First-principles data

At the r2SCAN with HSE06 band edges level, vanadium on the Ca site in ordered Sr0.75Ca0.25O (space group Cmmm) (in the growth that favours it most) shows a formation energy (EF = Eg/2) of 0.43 eV. At the r2SCAN with HSE06 band edges level, Ni on the Ti site in rhombohedral barium titanate (in the growth that favours it most) shows a formation energy (EF = Eg/2) of 0.15 eV. At the r2SCAN+rVV10 with HSE06 band edges level, Te on Sc's site in ScVTe2O8 (space group P21/c) (in the growth that favours it most) (remark: further charges may be stable) shows a formation energy (EF = Eg/2) of 0.51 eV. At the r2SCAN with HSE06 band edges level, antisite Ti on the Zr sublattice in ordered BaZr0.5Ti0.5O3 (space group Fm-3m) (in the growth that favours it most) (remark: further charges may be stable) shows a formation energy (EF = Eg/2) of 0.24 eV.